Calculated properties

Q: What does rev-vdW-DF2 give for PtCl2(CO)2 on the Si-terminated PtSi(011) surface (axes b < a < c) with a precoverage of 5.7 Cl per nm² (surface cell area 1.58 nm²) (remark: this method missed its lab check on clean surfaces)?
A: The adsorption energy (negative if bound) is -0.42 eV.

Q: What does RPBE-D3//r²SCAN+rVV10 give for MoCl5 on an initially clean (10-10) surface of GaN (1.01 intact molecules per nm²) (remark: not checked against measurements; partly dissociated, with a bond stretched by over 18%; at best metastable, as a reacted form is lower in r2SCAN+rVV10)?
A: The adsorption energy (negative if bound) is -3.84 eV.

Task: estimate the r²SCAN+rVV10//rev-vdW-DF2 result for a 1,3-cyclohexadiene molecule adsorbed on the (100) surface of iridium (chd: 1,3-cyclohexadiene) (remark: the same calculation in rev-vdW-DF2 missed its lab check).
Answer: adsorption energy (negative if bound) -3.40 eV and formation energy (against CH4(g) and H2(g)) 4.00 eV

Task: estimate the rev-vdW-DF2//r²SCAN+rVV10 result for pyridine adsorbed on Si(100)-(2×1), with one Br on each dimer atom (coverage 0.85 per nm², intact) (remark: not checked against measurements).
Answer: adsorption energy (negative if bound) -0.31 eV

Q: What does optB88-vdW//rev-vdW-DF2 give for Al(N(CH3)2)3 adsorbed on Al/Ni-terminated NiAl(110) precovered with 3.7 PF3 per nm² (surface cell area 1.64 nm²) (remark: the same calculation in rev-vdW-DF2 missed its lab check on clean surfaces; the layer rearranges into a higher form than its reference, and a lower one may exist)?
A: The adsorption energy (negative if bound) is -1.63 eV and the change in adsorption energy from the clean surface (positive if weaker) is 1.06 eV.

Task: estimate the RPBE//rev-vdW-DF2 result for SiCl4 on EtCp-covered Co/Si-terminated CoSi(100) (1.9 EtCp per nm²) (surface cell area 1.56 nm²) (remark: the same calculation in rev-vdW-DF2 missed its lab check on clean surfaces).
Answer: adsorption energy (negative if bound) 0.55 eV

Q: What does optB88-vdW//rev-vdW-DF2 give for AlH2(CH3) on Al/Ru-terminated RuAl(110) (remark: the same calculation in rev-vdW-DF2 missed its lab check; a bond is so stretched that an adsorbate may be little more than its pieces)?
A: The adsorption energy (negative if bound) is -3.76 eV and the formation energy (against Al(s), CH4(g) and H2(g)) is -2.35 eV.

Q: What does r²SCAN+rVV10//rev-vdW-DF2 give for AlCl₃* on Al/Sc-terminated Al₃Sc(111) precovered with 16.4 Al*/nm² (surface cell area 1.16 nm²) (remark: the same calculation in rev-vdW-DF2 missed its lab check on clean surfaces; the surface itself rearranges; an adsorbed state may be short-lived)?
A: The adsorption energy (negative if bound) is -1.63 eV and the change in adsorption energy from the clean surface (positive if weaker) is 0.22 eV.

Q: What does rev-vdW-DF2//r²SCAN+rVV10 give for WCl5 on an initially clean (110) surface of In0.5Ga0.5As (0.69 intact molecules per nm²) (remark: the same calculation in r2SCAN+rVV10 missed its lab check; the gap nearly closes, so it's sensitive to the cell and method; the alloy is an ordered stand-in)?
A: The adsorption energy (negative if bound) is -1.64 eV.

Task: estimate the RPBE//rev-vdW-DF2 result for WOF adsorbed on (112)-oriented, Si-terminated tetragonal WSi2 after prior adsorption of 9.6 F atoms/nm² (surface cell area 1.24 nm²) (remark: the same calculation in rev-vdW-DF2 missed its lab check on clean surfaces; the surface itself rearranges; the layer rearranges into a higher form than its reference, and a lower one may exist; may include a further rebuilding of the surface).
Answer: adsorption energy (negative if bound) -4.04 eV and change in adsorption energy from the clean surface (positive if weaker) 0.89 eV

Q: What does RPBE//rev-vdW-DF2 give for RuCp2 adsorbed on Ru(10-15) precovered with 1.8 (Cp) per nm² (surface cell area 1.69 nm²) (remark: the same calculation in rev-vdW-DF2 missed its lab check on clean surfaces; an adsorbate's ring lies on the surface, and has nearly left its metal)?
A: The adsorption energy (negative if bound) is 0.65 eV.

Task: estimate the rev-vdW-DF2//r²SCAN+rVV10 result for WF6 adsorbed on bare diamond(100), with symmetric dimers (2×1) (coverage 0.99 per nm², intact) (remark: the same calculation in r2SCAN+rVV10 missed its lab check; at best metastable, as a reacted form is lower in r2SCAN+rVV10).
Answer: adsorption energy (negative if bound) -0.30 eV

Task: estimate the optB88-vdW//rev-vdW-DF2 result for Ti(CH3CH(CH3)O)4 adsorbed on Si-terminated C54-TiSi2(111) precovered with 4.4 I per nm² (surface cell area 1.82 nm²) (remark: the same calculation in rev-vdW-DF2 missed its lab check on clean surfaces).
Answer: adsorption energy (negative if bound) -1.05 eV

Task: estimate the r²SCAN+rVV10 result for CF2 adsorbed on hydroxylated α-Al2O3(0001), with 5.1 terminal OH and 5.1 bridging OH per nm² (0.73 intact molecules per nm²) (remark: not checked against measurements; at best metastable, as a reacted form is lower in r2SCAN+rVV10; a bond of the surface opens).
Answer: adsorption energy (negative if bound) -1.20 eV

Q: What does r²SCAN+rVV10//rev-vdW-DF2 give for CuI on copper-covered, Al-terminated θ-CuAl2(001) (Cu coverage 21.9 nm⁻²) (surface cell area 1.46 nm²) (remark: the same calculation in rev-vdW-DF2 missed its lab check on clean surfaces; the surface itself rearranges; the layer rearranges into a lower form than its reference; an adsorbed state may be short-lived; it may split as it lands; the layer has a lower arrangement that the search missed; the layer is metastable)?
A: The adsorption energy (negative if bound) is -4.12 eV.

Q: What does rev-vdW-DF2 give for H2O on Br/Mo(321) at an Br precoverage of 7.2 atoms/nm² (surface cell area 1.11 nm²) (remark: this method missed its lab check on clean surfaces)?
A: The adsorption energy (negative if bound) is -0.70 eV and the change in adsorption energy from the clean surface (positive if weaker) is 0.16 eV.